Simulation summary

## (10-10)-oriented SnPd2Y surface in P6_3/mmc, 11.8 Å thick layer
DFT (PBEsol) results
γ_surf: 1.6 J/m²

## (001)-oriented IrScO4 surface in P2_1/c, 7.0 Å thick layer
optPBE-vdW results
remark: doubtful: it includes the strain energy of another functional's geometry
γ_surf: 1.4 J/m²

## barite (barium sulfate), (001) surface, 10.7 Å thick layer
vdW-DF3-opt2 results
remark: doubtful: it includes the strain energy of another functional's geometry
γ_surf: 0.5 J/m²

## (110)-oriented AlFeCrW surface in F-43m, 6.2 Å thick layer
DFT (PBEsol) results
γ_surf: 2.7 J/m²

## kotulskite (PdTe) in P63/mmc, (10-10) surface, 3.6 Å film
DFT (r2SCAN) results
γ_surf: 0.4 J/m²

## (010)-oriented Bi2Ba4S surface in C2/m, 9.6 Å thick layer
r²SCAN+SOC results
remark: doubtful: it includes the strain energy of another functional's geometry
γ_surf: 0.6 J/m²

## Ag3Al7 in C2/m, (110) surface, 5.8 Å film
vdW-DF-C09 results
remark: doubtful: it includes the strain energy of another functional's geometry
γ_surf: 1.2 J/m²

## (100)-oriented In4PtMg surface in I4/mcm, 10.3 Å thick layer
MACE-MPA-0 (machine-learned potential) results
γ_surf: 0.5 J/m²